DFT results

compound; space group; system; method; remark; result
tetragonal intermetallic TaPd; P4/nmm, tetragonal; uniaxial [100] strain of -2%; LAK; -; "density of states within about 0.2 eV of the Fermi level 0.480 states/eV per atom; mean Fermi velocity 4.875 10⁵ m/s"
cubic intermetallic Sc2RuPd; Fm-3m, cubic; -; rSCAN; -; "density of states within about 0.2 eV of the Fermi level 0.355 states/eV per atom; mean Fermi velocity 5.047 10⁵ m/s"
trigonal terbium oxide (Tb2O3); P-3m1, trigonal; -; PBEsol+SOC; -; "density of states within about 0.2 eV of the Fermi level 2.618 states/eV per atom; largest spin moment on one atom 5.749 μB; largest orbital moment on one atom, in size 1.614 μB"
tetragonal intermetallic V7Ru; I4/mmm, tetragonal; -; LDA; -; density of states within about 0.2 eV of the Fermi level 1.040 states/eV per atom
tetragonal intermetallic FePd3Ni4; I4/mmm, tetragonal; -; WC; -; "density of states within about 0.2 eV of the Fermi level 0.976 states/eV per atom; spin polarisation near the Fermi level -63.45 %; largest spin moment on one atom 2.959 μB"
Ti5Al; Cmmm; -1.6% biaxial strain in the (001) plane; v2-sregTM; doubtful: the average over energy may be far from the value at the Fermi level itself, and can even change the other way; density of states within about 0.2 eV of the Fermi level 1.258 states/eV per atom
NbTiMoS6; P3m1; -; r2SCAN+rVV10; -; density of states within about 0.2 eV of the Fermi level 0.454 states/eV per atom
ZnSbP; R3m; -; LDA; -; "density of states within about 0.2 eV of the Fermi level 0.292 states/eV per atom; mean Fermi velocity 9.616 10⁵ m/s"
tetragonal intermetallic Co3Ni4; I4/mmm, tetragonal; pressure: 4 GPa; r²SCAN; -; "density of states within about 0.2 eV of the Fermi level 0.883 states/eV per atom; spin polarisation near the Fermi level -71.81 %; largest spin moment on one atom 1.896 μB"
Mo2NiPt; Pmm2; at 6 GPa; PBEsol; -; "density of states within about 0.2 eV of the Fermi level 0.782 states/eV per atom; mean Fermi velocity 3.411 10⁵ m/s"
tetragonal intermetallic Sc4IrCo; P4/mmm, tetragonal; -; PBEsol+SOC; doubtful; density of states within about 0.2 eV of the Fermi level 0.859 states/eV per atom
1T-TaS2; P-3m1; -; LDA; -; "density of states within about 0.2 eV of the Fermi level 0.450 states/eV per atom; mean Fermi velocity 5.785 10⁵ m/s"